densified glassy SiO2, reaction Si-O + H2 → Si-H + H-O of one molecule with one Si-O bond, minimum from a search over such bonds by r2SCAN on r2SCAN+rVV10 geometries (remark: the same calculation in r2SCAN+rVV10 missed its lab check on reaction energies; the glass is a bond-switching model) → reaction energy (from the free gas and the empty glass, negative if favourable) 0.40 eV
ordered In0.25Al0.75As (P-43m, cubic), tantalum-on-aluminum substitution, ordered alloy, elemental reference states for all atomic chemical potentials by DFT-HSE06 (remark: a hybrid suits this metal reservoir poorly; not checked against measurements) → formation energy with Fermi level in mid gap 2.69 eV, most stable charge with Fermi level in mid gap 0.00 e, formation energy with Fermi level at valence band top (charge +2) 1.29 eV, formation energy with Fermi level at valence band top (charge +1) 1.66 eV, formation energy with Fermi level at valence band top (charge 0) 2.69 eV, formation energy with Fermi level at valence band top (charge -1) 4.83 eV
amorphous indium-gallium oxide (1:1 In:Ga), O atom (bonded to 2 In and 1 Ga; 3.22 Å from the defect) at an O vacancy (charge 0; the missing O was bonded to 2 In and 1 Ga; nearest metals Ga at 1.6 Å, In at 2.0 Å, In at 2.3 Å, In at 3.6 Å and In at 3.7 Å) by DFT-r2SCAN (remark: not checked against measurements; a learned potential made the glass; with the core hole its sign may differ) → initial-state O 1s binding-energy shift (relative to its element's mean in the defect-free film) -0.34 eV, initial-state O 1s binding-energy shift (relative to the same atom without the defect) -0.06 eV
monoclinic HfO2, niobium–vacancy complex (Nb_Hf–V_O), charge -3, spin 1, on the O site with 3 Hf at a mean 2.08 Å, about C1 symmetry, nucleus: Hf with 6 O at 2.06 to 2.36 Å, 2.87 Å from the atom with the most spin by r2SCAN on HSE06 geometries (remark: hardly checked against measurements for such a metal; the ground state is unsure; the isotropic part lacks core polarization) → isotropic ¹⁷⁷Hf hyperfine coupling a -2.66 MHz, axial ¹⁷⁷Hf hyperfine coupling b (A∥ = a + 2b) 1.59 MHz